Calculations on Y2Te3 (space group Fddd) with r2SCAN, from the elastic constants yield a polycrystalline P-wave velocity V_P of 3.45 km s⁻¹, a polycrystalline transverse sound velocity of 2.05 km s⁻¹ and an elastic Debye temperature of 205 K.
With r2SCAN, from the elastic constants, we obtain for SrAgAsO4 (space group Cmcm) a polycrystalline P-wave velocity V_P of 4.78 km s⁻¹, a polycrystalline transverse sound velocity of 2.20 km s⁻¹ and an elastic Debye temperature of 291 K.
With r2SCAN+rVV10, from the elastic constants, we obtain for monoclinic V5Te4 (space group No. 12) a polycrystalline P-wave velocity V_P of 3.93 km s⁻¹, a polycrystalline transverse sound velocity of 2.31 km s⁻¹ and an elastic Debye temperature of 268 K.
With r2SCAN+rVV10, from the elastic constants, we obtain for tetragonal KPN2 (space group No. 122) a polycrystalline P-wave velocity V_P of 8.35 km s⁻¹, a polycrystalline transverse sound velocity of 4.23 km s⁻¹ and an elastic Debye temperature of 597 K.
Calculations on orthorhombic Hf3ZnO (space group No. 63) with r2SCAN+rVV10, from the elastic constants yield a polycrystalline P-wave velocity V_P of 4.73 km s⁻¹, a polycrystalline transverse sound velocity of 2.67 km s⁻¹ and an elastic Debye temperature of 347 K.
Calculations on orthorhombic ScO (space group No. 59) with r2SCAN, from the elastic constants yield a polycrystalline P-wave velocity V_P of 7.80 km s⁻¹, a polycrystalline transverse sound velocity of 4.10 km s⁻¹ and an elastic Debye temperature of 558 K.
Calculations on tetragonal La16RuPd31B32C16 (space group No. 121) with r2SCAN, from the elastic constants yield a polycrystalline P-wave velocity V_P of 5.56 km s⁻¹, a polycrystalline transverse sound velocity of 2.72 km s⁻¹ and an elastic Debye temperature of 382 K.
With r2SCAN, from the elastic constants, we obtain for rhombohedral CeMgN2 (space group No. 166) a polycrystalline P-wave velocity V_P of 6.15 km s⁻¹, a polycrystalline transverse sound velocity of 3.22 km s⁻¹ and an elastic Debye temperature of 437 K.